Computed values

Cu$_{2}$Ag$_{2}$LaMg in #164
functional: r2SCAN
mean density of states in a window of roughly ±0.2 eV centred on E$_{F}$: 0.388 states/eV per atom

Sn$_{2}$In$_{3}$AlS$_{2}$ in #5
functional: LDA
mean density of states in a window of roughly ±0.2 eV centred on E$_{F}$: 0.069 states/eV per atom